Crystal  System  Method  Remark  Result
amorphous In-Ga-Zn oxide (In:Ga:Zn = 3:2:1)  In atom (bonded to 6 O; 3.54 Å from the defect) at an O vacancy holding one H (charge +1; as H on metal; the missing O was bonded to 2 In and 2 Ga; nearest metals Ga at 1.8 Å, Ga at 2.1 Å, In at 2.5 Å, In at 2.6 Å and In at 3.6 Å)  HSE06 on r2SCAN geometries  such values missed their lab check, which had only other elements; a learned potential made the glass  quadrupole coupling C_Q of ¹¹⁵In 167 MHz
non-crystalline In-Zn oxide of metal composition In:Zn = 5:1  In atom (bonded to 6 O; 2.73 Å from the defect) at interstitial H (charge -1; as a hydroxyl; nearest metals In at 2.6 Å, In at 2.7 Å, In at 2.7 Å, In at 3.0 Å and In at 3.1 Å)  r2SCAN meta-GGA  such values missed their lab check, which had only other elements; a learned potential made the glass; it may ionize in a larger cell; metals trap two of the electrons, and in HSE06 such forms are almost never as stable as charge +1; includes a lasting rearrangement of the glass  quadrupole coupling C_Q of ¹¹⁵In -153 MHz; field-gradient asymmetry η 0.62
non-crystalline In-Zn oxide of metal composition In:Zn = 2:1  In atom (bonded to 6 O; 2.74 Å from the defect) at an O vacancy holding two H (charge +2; as one H on metal and a hydroxyl; the missing O was bonded to 2 In and 2 Zn; nearest metals Zn at 2.2 Å, In at 2.2 Å, Zn at 2.3 Å, In at 2.6 Å and In at 2.9 Å)  LAK on r2SCAN geometries  such values missed their lab check, which had only other elements; a learned potential made the glass; includes a lasting rearrangement of the glass; the sign means little, as η is near 1  quadrupole coupling C_Q of ¹¹⁵In -202 MHz
amorphous indium gallium zinc oxide with an atomic ratio of In:Ga:Zn = 4:1:1  In atom (with a share of the trapped electrons; neighbours O at 2.08, 2.10, 2.12 and 2.22 Å; nearest metal In at 2.99 Å; 1.99 Å from the defect) at an O vacancy with one H 2.5 Å away (charge -1; as H on metal; the missing O was bonded to 4 In; the metals nearest to the vacant site are In at 1.9 Å, In at 2.0 Å, In at 2.0 Å, In at 2.4 Å and In at 3.7 Å)  LAK on r2SCAN geometries  such values missed their lab check, which had only other elements; a learned potential made the glass; the structure isn't a minimum in HSE06; it may ionize in a larger cell; metals trap two of the electrons, and in HSE06 such forms are almost never as stable as charge +1; includes a lasting rearrangement of the glass  quadrupole coupling C_Q of ¹¹⁵In 168 MHz; field-gradient asymmetry η 0.79
amorphous In-Ga-Zn oxide (In:Ga:Zn = 5:1:6)  In atom (bonded to 4 O; to 5 O without the defect; 2.74 Å from the defect) at interstitial H (charge -1; as a hydroxyl; nearest metals Zn at 2.2 Å, Zn at 2.4 Å, In at 2.5 Å, Zn at 2.7 Å and In at 2.7 Å)  HSE06 on r2SCAN geometries  such values missed their lab check, which had only other elements; a learned potential made the glass; it may ionize in a larger cell; metals trap two of the electrons, and in HSE06 such forms are almost never as stable as charge +1  quadrupole coupling C_Q of ¹¹⁵In 194 MHz
non-crystalline In-Ga oxide of metal composition In:Ga = 2:1  In atom (bonded to 5 O at 2.06 to 2.27 Å), sample 5, generated by quenching, no defect introduced  r2SCAN meta-GGA  such values missed their lab check, which had only other elements; a learned potential made the glass  quadrupole coupling C_Q of ¹¹⁵In 117 MHz; field-gradient asymmetry η 0.85
amorphous indium gallium zinc oxide with an atomic ratio of In:Ga:Zn = 3:1:1  In atom (bonded to 5 O at 2.13 to 2.16 Å), sample 6, generated by quenching, no defect introduced  HSE06 on r2SCAN geometries  such values missed their lab check, which had only other elements; a learned potential made the glass  quadrupole coupling C_Q of ¹¹⁵In 225 MHz
amorphous indium gallium zinc oxide with an atomic ratio of In:Ga:Zn = 1:1:2  In atom (bonded to 5 O at 2.02 to 2.61 Å), sample 8, generated by quenching, no defect introduced  HSE06 on r2SCAN geometries  such values missed their lab check, which had only other elements; a learned potential made the glass  quadrupole coupling C_Q of ¹¹⁵In -326 MHz
amorphous indium gallium zinc oxide with an atomic ratio of In:Ga:Zn = 10:1:1  In atom (bonded to 6 O at 2.11 to 2.25 Å) (the lower in coupling of 2 such), sample 5, generated by quenching, no defect introduced  HSE06 on r2SCAN geometries  such values missed their lab check, which had only other elements; a learned potential made the glass  quadrupole coupling C_Q of ¹¹⁵In 139 MHz
non-crystalline In-Zn oxide of metal composition In:Zn = 1:1  In atom (bonded to 5 O; to 6 O without the defect; 2.22 Å from the defect) at an O vacancy (charge +2; the missing O was bonded to 2 In and 2 Zn; nearest metals In at 2.1 Å, In at 2.2 Å, Zn at 2.4 Å, Zn at 2.7 Å and Zn at 3.3 Å)  HSE06 on r2SCAN geometries  such values missed their lab check, which had only other elements; a learned potential made the glass  quadrupole coupling C_Q of ¹¹⁵In 229 MHz
amorphous In-Ga oxide (In:Ga = 1:2)  In atom (bonded to 6 O at 2.05 to 2.49 Å), defect-free, quenched sample 6  HSE06 on r2SCAN geometries  such values missed their lab check, which had only other elements; a learned potential made the glass  quadrupole coupling C_Q of ¹¹⁵In -161 MHz
non-crystalline In-Ga oxide of metal composition In:Ga = 1:1  In atom (bonded to 6 O; 3.64 Å from the defect) at an O vacancy (charge 0; the missing O was bonded to 2 In and 1 Ga; nearest metals Ga at 1.6 Å, In at 2.0 Å, In at 2.3 Å, In at 3.6 Å and In at 3.7 Å)  r2SCAN meta-GGA  such values missed their lab check, which had only other elements; a learned potential made the glass  quadrupole coupling C_Q of ¹¹⁵In 195 MHz; field-gradient asymmetry η 0.59